DFT results

La2Ir2Ni (space group #71), +3% equibiaxial strain in (001)
functional: PBEsol
volume: 21.0 Å³ per atom

MgBiO3 (space group #148), +1% equibiaxial strain in (10-10)
functional: BEEF-vdW
calculated lowest direct band-gap energy E_dir: 0.800 eV